B2 WMo / revTPSS (remark: doubtful: it includes the strain energy of another functional's geometry) / energy relative to the Cmmm order -2.629 meV/atom
O8 Si3 Sn1 (space group No. 71) / LDA (remark: doubtful: it includes the strain energy of another functional's geometry) / energy relative to the Cmmm order 12.39 meV/atom
Ge3SiO8 (space group Immm) / GGA-PBE / energy relative to the Cmmm order 3.997 meV/atom
VW (space group Pm-3m) / MACE-MPA-0 (machine-learned potential) / energy relative to the Cmmm order -5.924 meV/atom
O9 Te1 W2 (space group No. 8) / GGA-PBE / energy relative to the Cmmm order -12.88 meV/atom
Hf1 O8 Ti3 (space group No. 71) / GGA-PBEsol (remark: doubtful: it includes the strain energy of another functional's geometry) / energy relative to the Cmmm order 2.175 meV/atom
Nb1 Ti1 (space group No. 141) / TPSS (remark: doubtful: it includes the strain energy of another functional's geometry) / energy relative to the Cmmm order -0.194 meV/atom
Mg3ZnF8 (space group Immm) / GGA-PBE / energy relative to the Cmmm order 0.294 meV/atom
Ta1 W1 (space group No. 166) / PET-OMat-S (machine-learned potential) / energy relative to the Cmmm order -6.358 meV/atom